zircon (O₄SiZr), Y at the Zr position, charge +1, spin 1, about C1 symmetry, nucleus: O with 1 Si at 1.67 Å, 1 Zr at 2.20 Å and 1 Y at 2.61 Å, with the most spin | HSE | local p-channel spin population (PAW-sphere projection) 0.485 electrons
BN (F-43m), vacancy of N, net spin 0 μB at charge +1 and 1 μB at charge 0 | r²SCAN + one-dimensional multiphonon theory with HSE06 coupling (remark: the carrier changes its orbital on the way; from an extrapolated curve; other routes probably dominate; such values missed their lab check badly, and real capture can be far faster) | electron capture cross-section σn at room temperature via direct multiphonon emission, defect charge q = +1 before capture 3.7e-16 cm²
AB-type thermal ALD of Cu on Cu(111) (A = [CuI]3, B = O₂), doses: 10 Pa for 2 s then 100 Pa for 10 s, with 5 s purges | a mean-field microkinetic model on rev-vdW-DF2 (worse than guessing on published processes) (remark: this model missed its lab check; the growth of metal is probably false, as such processes give oxides; growth may be false or begin too cold, as the functionals may put it too far downhill; saturation is unsure, as dense layers rebuild the surface; no growth of Cu, with solid CuO favoured) | net Cu GPC at 200 °C 0.00 atoms/nm² | net Cu GPC at 300 °C 0.00 atoms/nm²
diamond cubic Si, N in an interstitial position paired with substitutional S, Cs geometry, charge q = 0 | PBEsol at r²SCAN's lattice (remark: may depend on the cell's size and k-points) | interatomic distance d_N–Si from the defect N, averaged over 3 adjacent Si atoms 1.748 angstrom | interatomic distance d_S–Si from the defect S, averaged over 3 adjacent Si atoms 2.326 angstrom